N12-SX run on InYTe₂ in Cm finished: calculated band gap = 0.49 eV
SOGGA11 run on Cs₂HgGeSe₄ in I-4 (remark: doubtful: it relaxed to a cell whose proportions differ from the given one's by over 8%) finished: calculated band gap = 1.31 eV
PBE0 run on Au₂GeO₃ in Cc finished: calculated band gap = 2.34 eV
DD-RSH-CAM run on CaAl₂Te₄ in I422 finished: calculated band gap = 2.19 eV
GGA-PBEsol run on PbO in P63/mmc finished: calculated band gap = 0.00 eV [measured: PbO (litharge (α, tetragonal), P4/nmm): band gap 1.9 eV]
MS2 run on lithium hexafluorotitanate in P-31m finished: calculated band gap = 5.09 eV
WC run on MgZnSSe in P4/mmm finished: calculated band gap = 0.00 eV
GGA-PBEsol run on TlLiZn₃O₄ in Cm finished: calculated band gap = 1.72 eV
HSE06+D3(BJ) run on Pb₂Ca₂IBr₇ in Cm finished: calculated band gap = 3.74 eV
AM05 run on Y₂TeH₄ in R-3m, constrained to the La₂TeH₄ lattice finished: calculated band gap = 1.02 eV
HSE run on ZrAgPdAl in I-4m2, constrained to the ZrRhPdAl lattice finished: calculated band gap = 0.00 eV
DSH run on Ga₃ScO₆ in R-3 finished: calculated band gap = 5.59 eV
DD-PBE0 run on Ag2PbO2 in C2/c, -1.2% biaxial strain in the (010) plane finished: calculated band gap = 2.18 eV
LDA run on PCl₂Br in P1 finished: calculated band gap = 1.76 eV
GGA-PBEsol run on Rb₂AuCuSe₂ in C2/m, constrained to the Rb₂AuCuTe₂ lattice finished: calculated band gap = 1.25 eV
DD-RSH-CAM run on YInBr6 in C2 finished: calculated band gap = 5.32 eV